Computed values

When a (110) slab of intermetallic ScCu2Al in Fm-3m is calculated with GGA-PBEsol, the vacuum work function is 3.85 eV.

When LuBO3 in P6_3/m is calculated with PBE0, the high-frequency dielectric constant ε∞ is 2.70, the wavenumber of the lowest optical phonon at the Γ point is 75 cm^-1 and the highest optical phonon frequency for q → 0 including the nonanalytic term is 1429 cm^-1.

When a (011) slab of orthorhombic BaNi2P4 (no spin) is calculated with r2SCAN meta-GGA, the vacuum work function is 2.61 eV.

When Cu3Hg2Ga3Ge4Te16 in P-4 is calculated with r2SCAN meta-GGA, the average volume per atom is 31.4 Å^3/atom.

We ran GGA-PBEsol on intermetallic CoCuBe4 in F-43m and found that its elastic shear modulus is 105 GPa and its E is 260 GPa.

When CsBa3VAs4 (cesium barium vanadium arsenide) in P-43n (temperature: 300) is calculated with Boltzmann equation in PET-MAD, on a structure that the potential relaxed and DFT didn't, the average lattice thermal conductivity at 300 K from the Boltzmann transport equation with a machine-learned potential is 0.67 W m⁻¹ K⁻¹, the highest principal lattice thermal conductivity at 300 K from the Peierls–Boltzmann equation with a machine-learned force field is 0.67 W m⁻¹ K⁻¹, the MLIP-BTE phonon thermal conductivity at 300 K, minimised over all directions is 0.67 W m⁻¹ K⁻¹, the κL,max/κL,min at 300 K (MLIP, BTE) is 1.00, the directionally averaged lattice thermal conductivity κL of the isotopically pure crystal at 300 K from the phonon BTE with an ML potential is 0.67 W m⁻¹ K⁻¹ and the average fractional linewidth Γ/ω at T = 300 K from the phonon BTE with an ML potential is 2.73 %.

We ran r2SCAN+rVV10 on a (0001) slab of Hf3Mo4S14 (hafnium molybdenum sulfide) in P312 and found that its E_surf is 0.14 J/m².

When Hf3Si (hafnium silicide) in I-4 is calculated with r2SCAN meta-GGA, the net spin moment is 0.00 Bohr magnetons per atom.

When the (110) surface of Bi2WO6 in Pca21 is calculated with r2SCAN meta-GGA (remark: perhaps lowered by a distortion), the E_surf is 0.67 J/m².

We ran HSE06+D3 on Na2SrMg2Ge2 (sodium strontium magnesium germanide) in R-3m and found that its net spin moment is 0.00 Bohr magnetons per atom.

When a (110) slab of intermetallic Mg2CuGa4 in P4/mmm is calculated with r2SCAN meta-GGA, the vacuum work function is 3.93 eV.

We ran r2SCAN+rVV10 on CsTmCoS3 (cesium thulium cobalt sulfide) in Cmcm and found that its ΔEf is -1.63 eV atom⁻¹.